{"formula": "NaLi2TlF6", "sg": "R3", "xc": "r2SCAN", "mean Bader basin volume (Na) [Å³]": 8.1, "mean Bader basin volume (Li) [Å³]": 3.0, "mean Bader basin volume (Tl) [Å³]": 15.3, "mean Bader basin volume (F) [Å³]": 14.6}
{"formula": "C2HCsN8", "sg": "Pc", "xc": "r2SCAN+rVV10", "mean Bader basin volume (Cs) [Å³]": 35.4, "mean Bader basin volume (C) [Å³]": 6.7, "mean Bader basin volume (N) [Å³]": 13.6, "mean Bader basin volume (H) [Å³]": 1.9}
{"formula": "MnGeO", "sg": "Pmn21", "xc": "r2SCAN", "mean Bader basin volume (Mn) [Å³]": 10.7, "mean Bader basin volume (Ge) [Å³]": 18.3, "mean Bader basin volume (O) [Å³]": 12.0}
{"formula": "TlCuZn2Br6", "sg": "C2/c", "xc": "r2SCAN+rVV10", "mean Bader basin volume (Tl) [Å³]": 33.6, "mean Bader basin volume (Cu) [Å³]": 16.9, "mean Bader basin volume (Zn) [Å³]": 13.8, "mean Bader basin volume (Br) [Å³]": 36.2}
{"formula": "Hf2Ni2Pd", "sg": "P4/mbm", "xc": "r2SCAN", "mean Bader basin volume (Hf) [Å³]": 13.2, "mean Bader basin volume (Ni) [Å³]": 15.4, "mean Bader basin volume (Pd) [Å³]": 20.2}
{"formula": "C3H3Cu3I3N3", "sg": "Pnma", "xc": "r2SCAN+rVV10", "mean Bader basin volume (Cu) [Å³]": 15.6, "mean Bader basin volume (C) [Å³]": 7.8, "mean Bader basin volume (N) [Å³]": 13.6, "mean Bader basin volume (H) [Å³]": 6.1, "mean Bader basin volume (I) [Å³]": 42.6}
{"formula": "Gd4O4(BO3)Cl", "sg": "P21/c", "xc": "r2SCAN", "mean Bader basin volume (Gd) [Å³]": 14.9, "mean Bader basin volume (B) [Å³]": 1.6, "mean Bader basin volume (O) [Å³]": 14.4, "mean Bader basin volume (Cl) [Å³]": 27.8}
{"formula": "Sc3SiC", "sg": "Pm-3m", "xc": "r2SCAN", "mean Bader basin volume (Sc) [Å³]": 11.4, "mean Bader basin volume (Si) [Å³]": 35.5, "mean Bader basin volume (C) [Å³]": 16.6}
{"formula": "Sr2Ir4GaSn3", "sg": "P-4m2", "xc": "r2SCAN", "mean Bader basin volume (Sr) [Å³]": 18.2, "mean Bader basin volume (Ir) [Å³]": 26.0, "mean Bader basin volume (Ga) [Å³]": 15.5, "mean Bader basin volume (Sn) [Å³]": 19.7}
{"formula": "Sr2ScMg3Sn4", "sg": "P-4m2", "xc": "r2SCAN", "mean Bader basin volume (Sr) [Å³]": 22.7, "mean Bader basin volume (Sc) [Å³]": 15.0, "mean Bader basin volume (Mg) [Å³]": 8.2, "mean Bader basin volume (Sn) [Å³]": 50.0}
{"formula": "Sc2ZnSi2", "sg": "C2/m", "xc": "r2SCAN", "mean Bader basin volume (Sc) [Å³]": 11.8, "mean Bader basin volume (Zn) [Å³]": 16.4, "mean Bader basin volume (Si) [Å³]": 22.9}
{"formula": "KCdIn6", "sg": "P4/mmm", "xc": "r2SCAN", "mean Bader basin volume (K) [Å³]": 22.9, "mean Bader basin volume (Cd) [Å³]": 24.4, "mean Bader basin volume (In) [Å³]": 31.3}